Computed values

According to r²SCAN+U, wadsleyite-type manganese orthogermanate has a net magnetic moment μ of 0.00 μB/atom.
According to HSE06+D3, InSBr (indium sulfide bromide) in R3m, No. 160 has a net magnetic moment μ of 0.00 μB/atom.